Simulation summary

Calculations on Mg9Rh6Pt4Al2 [I4/mmm, tetragonal] with r²SCAN yield a ΔEf of -0.79 eV/atom.
With r²SCAN, we obtain for RbYO2 [I-42d, tetragonal] a crystallographic density Dx of 3.92 g/cm3 and an atomization energy per atom of 5.43 eV/atom.
Calculations on a (001)-oriented surface of Zr3N3Br2Cl [C2/m, monoclinic] with r²SCAN+rVV10 yield a surface formation energy of 0.13 J m-2.
With r²SCAN+rVV10, we obtain for Na3AlBr6 [R-3, rhombohedral] a net magnetization of 0.00 μ_B/atom.